Crystal, System, Theory, Result
pair of neutral He and Re atoms in vacuum, "lowest electronic state found, spin-unrestricted", scalar-relativistic r2SCAN, ⟨S²⟩(R = 2.4 Å) 8.79; ⟨S²⟩(R = 2.6 Å) 8.79; ⟨S²⟩(R = 2.8 Å) 8.79; ⟨S²⟩(R = 3 Å) 8.79; ⟨S²⟩(R = 3.25 Å) 8.79
pair of neutral H and Br atoms in vacuum, "lowest electronic state found, spin-unrestricted", scalar-relativistic r2SCAN, ⟨S²⟩(R = 0.25 Å) 0.00; ⟨S²⟩(R = 0.3 Å) 0.00; ⟨S²⟩(R = 0.35 Å) 0.00; ⟨S²⟩(R = 0.4 Å) 0.00; ⟨S²⟩(R = 0.45 Å) 0.00; ⟨S²⟩(R = 0.5 Å) 0.00
an isolated pair of neutral Cl and Ti atoms, "lowest electronic state found, spin-unrestricted", scalar-relativistic r2SCAN, ⟨S²⟩(R = 0.2 Å) 3.75; ⟨S²⟩(R = 0.25 Å) 0.75; ⟨S²⟩(R = 0.3 Å) 0.75; ⟨S²⟩(R = 0.35 Å) 0.75; ⟨S²⟩(R = 0.4 Å) 0.75; ⟨S²⟩(R = 0.45 Å) 1.06
an isolated pair of neutral Ag and Re atoms, "lowest electronic state found, spin-unrestricted", scalar-relativistic r2SCAN, ⟨S²⟩(R = 0.9 Å) 2.02; ⟨S²⟩(R = 1 Å) 2.02; ⟨S²⟩(R = 1.1 Å) 2.04; ⟨S²⟩(R = 1.2 Å) 2.01; ⟨S²⟩(R = 1.3 Å) 2.01; ⟨S²⟩(R = 1.4 Å) 6.01
an isolated pair of neutral As and Pb atoms, "lowest electronic state found, spin-unrestricted", scalar-relativistic r2SCAN, ⟨S²⟩(R = 0.8 Å) 0.76; ⟨S²⟩(R = 0.9 Å) 0.75; ⟨S²⟩(R = 1 Å) 0.75; ⟨S²⟩(R = 1.1 Å) 0.75; ⟨S²⟩(R = 1.2 Å) 0.75; ⟨S²⟩(R = 1.3 Å) 0.75
an isolated pair of neutral As and Tc atoms, "lowest electronic state found, spin-unrestricted", scalar-relativistic r2SCAN, ⟨S²⟩(R = 1.3 Å) 2.01; ⟨S²⟩(R = 1.4 Å) 2.01; ⟨S²⟩(R = 1.5 Å) 2.01; ⟨S²⟩(R = 1.6 Å) 2.01; ⟨S²⟩(R = 1.8 Å) 2.04; ⟨S²⟩(R = 2 Å) 6.13
pair of neutral V and Se atoms in vacuum, "lowest electronic state found, spin-unrestricted", scalar-relativistic r2SCAN, ⟨S²⟩(R = 0.25 Å) 0.75; ⟨S²⟩(R = 0.3 Å) 0.76; ⟨S²⟩(R = 0.35 Å) 0.76; ⟨S²⟩(R = 0.4 Å) 0.76; ⟨S²⟩(R = 0.45 Å) 0.75; ⟨S²⟩(R = 0.5 Å) 0.75
pair of neutral P and Au atoms in vacuum, "lowest electronic state found, spin-unrestricted", scalar-relativistic r2SCAN, ⟨S²⟩(R = 2 Å) 2.01